First-principles data

Calculations on ordered W0.5Mo0.5Se0.25S1.75 (Cm, no. 8) with r2SCAN+rVV10 (remark: doubtful) yield a me* of 0.54 m₀.

Calculations on ordered InP0.625As0.375 (Pm, no. 6) with PBEsol (remark: doubtful: it includes the strain energy of another functional's geometry) yield a formation energy of -0.19 eV/atom.

Calculations on CaZn2P2 (P-3m1, no. 164) (+1% biaxial strain in the (0001) plane) with PBEsol yield a calculated min. direct gap of 0.867 eV.

Calculations on Dy2FeSi2 (C2/m, no. 12) with PBE yield a cell parameter a of 10.51 angstrom, a unit cell dimension b of 4.135 angstrom, a c-axis lattice parameter of 9.969 angstrom and a lattice angle β of the conventional cell of 119.5 degrees.

With PBEsol, we obtain for TiMoN2 (P-3m1) (remark: doubtful: it includes the strain energy of another functional's geometry) an energy relative to the P63/mmc ordering of 8.526 meV atom⁻¹.

Calculations on MnRhNiSn (F-43m, no. 216) (+3% biaxial strain in the (111) plane) with PBE yield a DOS within ~0.2 eV of EF of 0.760 states/eV per atom, an average Fermi velocity of 4.041 10⁵ m/s, a degree of spin polarisation around EF of -31.92 % and a maximum local spin moment of 3.669 Bohr magnetons.

With PBEsol, we obtain for Ir2NiCu (I4/mmm, no. 139) a V/N of 12.5 Å³/atom.

With GFN1-xTB (tight binding), we obtain for a sheet of NbSSe (+0.75% biaxial strain in its plane) (remark: without LO-TO splitting) a highest optical phonon frequency at Γ of 320 cm^-1.